Calculated properties

BeZn2SeTeS (Cm); r2SCAN+SOC (remark: doubtful: it includes the strain energy of another functional's geometry); formation energy referenced to the P3m1 phases of BeZn2SeTe2 and BeZn2SeS2 19.31 meV per atom